C₂₂H₁₈ (space group P-1) | r2SCAN + spin-orbit coupling | valence spin splitting: 0.00 meV | valence spin splitting coefficient α: 0.00 eV Å | conduction spin splitting: 0.00 meV | conduction spin splitting coefficient α: 0.00 eV Å
La2CoN (space group Immm) | r2SCAN+rVV10 | hydrostatic bulk modulus: 48.8 GPa
MgHf2Zr2 (space group C2/c) | DFT-r2SCAN | resistivity times mean free path along worst axis: 23.5 ×10⁻¹⁶ Ω m²
Sc4CoZn3 (space group P4/mmm) | DFT-r2SCAN | resistivity times mean free path along worst axis: 28.0 ×10⁻¹⁶ Ω m²